crystal & symmetry & system & functional & remark & result \\
\hline
orthorhombic TiSmO3(100) & Pnma, #62 & terminated by 2 O, with Sm beneath, from the bulk band edges & r2SCAN+U & 4f levels left out & ionization potential 3.44 eV \\
sulvanite copper niobium sulfide(110) & P-43m, #215 & terminated by a half-occupied layer of Cu2S2, with CuNbS2 beneath & r²SCAN & - & out-of-plane displacement of outer sulfur atoms (positive away from the slab centre) 0.00 Å; out-of-plane displacement of outer copper atoms (positive away from the slab centre) -0.40 Å \\
alpha-CaAlF5 & C2/c & (10-2) surface, ending in F over CaAlF3 & r²SCAN & - & surface energy σ 0.58 J/m^2 \\
LaRh0.25Sc0.75O3 & Pnma, #62 & randomly mixed alloy & r²SCAN & - & average volume per atom 13.1 Å^3/atom \\
orthorhombic sodium aluminate(100) & Pna21, #33 & O-terminated, with NaAl beneath & r²SCAN & - & out-of-plane displacement of outer oxygen atoms (positive away from the slab centre) -0.09 Å \\
CaSc2O4 & Pnma & - & r²SCAN & - & shortest Sc–O distance 2.06 Å; shortest Ca–O distance 2.41 Å \\
rock-salt magnesium oxide & Fm-3m, #225 & interstitial S (S_i) diffusion, +2 charge state & r²SCAN & - & (1 1 1) in-plane migration barrier 0.33 eV; upper-bound estimate of the three-dimensional migration energy barrier 0.39 eV \\
Ba3P2Se8 & P21/c & La on Ba's site, site 4e at 0.25 0.07 0.47, in the growth that favours it most & r2SCAN+rVV10 with HSE06 band edges & further charges may be stable & formation energy (charge +1, Fermi level at VBM) -0.04 eV \\
NiAs-type IrSn & P63/mmc & (0001) surface, ending in Sn over Ir & r²SCAN & - & WF 3.57 eV \\
Ba4PN & P2/m & - & r2SCAN+rVV10 & - & repeat distance per layer in the bulk 7.81 Å; minimum interatomic separation between neighbouring layers 5.16 Å \\
BiSiSe3 & R-3 & - & r2SCAN+rVV10 & - & formation enthalpy -0.48 eV per atom \\
CoNi3Si4 & P21/m & neutral Si vacancy, site 2e at 0.18 0.25 0.46, Si-rich & r²SCAN & - & defect formation enthalpy ΔH_f 2.01 eV \\
orthorhombic Ti5Si4(100) & Pnma, #62 & Si-terminated, with Ti3Si2 beneath & r²SCAN & - & surface energy σ 2.30 J/m^2 \\
corundum-type Ta2Mg4O9 & P-3c1, #165 & antisite Mg on the Ta sublattice & HSE & further charges may be stable & photoluminescence linewidth at room temperature for recombination of a conduction-band electron with the defect in charge state -2 0.72 eV \\
triclinic KC6O3NH2Cl2(01-1) & P-1, #2 & terminated by a half-occupied layer of Cl, with H beneath, from the bulk band edges & HSE & - & conduction band minimum below the vacuum level 3.33 eV \\
C40 tantalum disilicide & P6222, #180 & neutral Ta monovacancy, at the Ta-rich extreme & r²SCAN & - & formation energy of the unrelaxed defect 4.09 eV; change in total magnetic moment 0.0 Bohr magnetons \\